Simulation summary

Calculations on one impact of a neutral 50 eV Xe atom on clean monoclinic HfO2(-111) surface (incident along the normal, on a line that passes 0.80 Å from O 1.2 Å below the top and 1.59 Å from Hf 1.2 Å below the top, slab at 0 K, depths below the host's highest atom, negative above it) with r2SCAN molecular dynamics (remark: one trajectory, not a mean) yield a kinetic energy of the projectile at t = 45.7 fs of 21.22 eV, a kinetic energy of the projectile at t = 51.6 fs of 16.64 eV, a kinetic energy of the projectile at t = 126.6 fs of 1.21 eV, a kinetic energy of the projectile at t = 252.4 fs of 0.66 eV, a kinetic energy of the projectile at t = 404.6 fs of 2.90 eV and a kinetic energy of the projectile at t = 494.6 fs of 3.29 eV.